Calculated properties

[DFT (r2SCAN)] AuGa2 [Fm-3m]: shear modulus of elasticity = 19 GPa, Young's modulus (Y) = 54 GPa